First-principles data

The etch step *RuI + *I → RuI2(g) (the Ru is an adatom, and takes I from the terrace) on Ru(0001) with 1.0 I per nm² on its terrace (1.01 nm² cell) was studied in RPBE//r2SCAN+rVV10 (remark: not checked against measurements; its electronic state is in doubt; the open-shell product is less sure), where its energy change on desorption of the gaseous product equals 4.21 eV.

Within HSE06-D3(BJ)//r2SCAN+rVV10 with a ωB97M-V cluster correction, the etch step (*N)2(*NH)SiCl + H2O(g) → (*N)2(*NH)Si(OH) + HCl(g) (H2O replacing Cl) on NH2/NH-terminated β-Si3N4(0001) (6.0 NH2/nm², 6.0 NH/nm²) (supercell cross-section 1.50 nm²) (remark: not checked against measurements; a better way to the gas may need less) is found to have an E_des of the gaseous product of 0.18 eV.

Within r2SCAN+rVV10, the etch step *OH + *OH → *O + H2O(g) (H2O forming from OH and a neighbouring OH; once the site has reacted with 2 HCl) on clean a-Al2O3 surface (O centre, initial bonds to H/Al/Al/Al of 0.97/1.85/1.88/2.40 Å, 0.97 Å bond ruptured, surface supercell of 1.11 nm²) (remark: not checked against measurements; includes a rearrangement after desorption; one patch of a glass that a learned potential made) is found to have an E_des of the gaseous product of 0.86 eV.

Within r2SCAN+rVV10, the reaction P(SiH3)3(g) + Cl* → P(SiH3)2* + SiH3Cl(g) (exchange with a surface group; the two bonds swap partners) at a surface Si atom on (2×1) phase of Cl-capped Si(001) (slab area 2.36 nm² per cell) (remark: not checked against measurements; includes a rearrangement after desorption) is found to have an energy required to desorb the gaseous product of -0.29 eV.

Within RPBE//r2SCAN+rVV10, the etch step *Ti + *OH + HI(g) → *Ti-I + H2O(g) (HI turning OH into H2O) on hydroxylated TiO2(001) (anatase), 4.7 terminal OH nm⁻² (1.28 nm^2 surface supercell) (remark: not checked against measurements; a better way to the gas may need less) is found to have an energy change on desorption of the gaseous product of 1.22 eV.

The ligand transfer F* + CCl4 → Cl* + CFCl3, which hands Cl to a top In atom (originally bonded to 6 F) on (01-12)-oriented InF3 surface (1.17 nm^2 surface supercell) was studied in rev-vdW-DF2//r2SCAN+rVV10 (remark: not checked against measurements; includes a rearrangement after desorption), where its energy change on desorption of the gaseous product equals -0.09 eV.

Within r2SCAN+rVV10, the ligand transfer F* + SOCl2 → Cl* + SOFCl, which hands Cl to a top Al atom (originally bonded to 4 F and 2 O) on a-AlOF (1.39 nm^2 surface supercell) (remark: not checked against measurements; includes a rearrangement after desorption; one site of one small amorphous model; the starting site has a lower form) is found to have an energy change on desorption of the gaseous product of -0.13 eV.

Within rev-vdW-DF2//r2SCAN+rVV10, the etch step *Ta + *OH + HCl(g) → *Ta-Cl + H2O(g) (HCl turning OH into H2O) on a-Ta2O5 surface, OH coverage 4.7 nm⁻² (1.27 nm^2 surface supercell) (remark: not checked against measurements; a better way to the gas may need less; one patch of a glass that a learned potential made; the surface is metastable, as it has a lower form) is found to have an energy change on desorption of the gaseous product of 1.19 eV.